[MACE-MPA-0 (machine-learned potential)] aluminum (Im-3m, cubic): structural energy difference ΔE relative to the fcc phase = 87.38 meV/atom
[MEAM (force field)] Pb (Im-3m): structural energy difference ΔE relative to the fcc phase = 28.70 meV/atom
[AM05] body-centered cubic silver (remark: doubtful: it includes the strain energy of another functional's geometry): structural energy difference ΔE relative to the fcc phase = 30.23 meV/atom
[WC] bcc nickel (remark: doubtful: it includes the strain energy of another functional's geometry): structural energy difference ΔE relative to the fcc phase = 102.5 meV/atom
[DFT-PBEsol] cerium (Fm-3m, cubic), started as C2/m: structural energy difference ΔE relative to the fcc phase = 3.50 meV/atom
[GFN1-xTB (tight binding)] iridium (Fd-3m, cubic): structural energy difference ΔE relative to the fcc phase = 308.6 meV/atom
[PET-OMat-S (machine-learned potential)] Ca (Im-3m): structural energy difference ΔE relative to the fcc phase = 21.18 meV/atom
[TPSS] body-centered cubic platinum (remark: doubtful: it includes the strain energy of another functional's geometry): structural energy difference ΔE relative to the fcc phase = 98.59 meV/atom
[PBE+D3(BJ)] Li (Im-3m), started as bcc (remark: doubtful: it includes the strain energy of another functional's geometry): structural energy difference ΔE relative to the fcc phase = 6.38 meV/atom
[DFT-PBEsol] manganese (Im-3m, cubic) (remark: doubtful): structural energy difference ΔE relative to the fcc phase = 87.19 meV/atom
[DFT-r2SCAN] Cu (Im-3m) (remark: doubtful: it includes the strain energy of another functional's geometry): structural energy difference ΔE relative to the fcc phase = 40.39 meV/atom
[GFN1-xTB (tight binding)] beta-titanium: structural energy difference ΔE relative to the fcc phase = 147.9 meV/atom
[LDA (VWN)] dhcp Pd (P63/mmc), started as P63/mmc (remark: doubtful: it includes the strain energy of another functional's geometry): structural energy difference ΔE relative to the fcc phase = 13.29 meV/atom